DFT results

With DFT (PBE), we obtain for Na5LiS6 (space group Amm2) (0.5 GPa) a lowest zone-center optical phonon frequency (negative if imaginary) of -64.55 cm⁻¹.
With MACE-MPA-0 (machine-learned potential), we obtain for BaHg (space group Pm-3m) (remark: without LO-TO splitting) a highest-frequency Γ mode without LO–TO splitting of 62 cm⁻¹.